Computed values

[RPBE ΔSCF on r2SCAN+rVV10 geometries] adsorbate-free Ru(0001), P atom (bonded to 3 H, and to Ru of the surface) of intact adsorbed PH3, coverage 0.99 per nm² (remark: not checked against measurements; at best metastable, as a reacted form is lower): core-level P 2p3/2 binding-energy shift (relative to P bonded to 3 H in gaseous PH3, after adding the adsorbate-free surface's work function) = -1.54 eV
[ωB97M-V without VV10//ωB97X-D3(BJ)] gaseous TaFCl, name: chlorofluorotantalum (remark: not checked against measurements; a ground state's spin is unsure): mean static electronic polarizability = 9.27 Å³